DFT results

tetragonal SrPd2Ge2 in I4/mmm, No. 139; PW91; density of states within about 0.2 eV of the Fermi level 0.555 states/eV per atom
orthorhombic AuCuSn2 in Pnnm, No. 58; LDA; density of states within about 0.2 eV of the Fermi level 0.328 states/eV per atom
PbC6 in P6/mmm; LDA; density of states within about 0.2 eV of the Fermi level 0.233 states/eV per atom
tetragonal ordered CeTe0.5S0.5 in P4/mmm, No. 123; GGA-PBE (remark: doubtful); density of states within about 0.2 eV of the Fermi level 3.269 states/eV per atom; spin polarisation near the Fermi level 65.85 %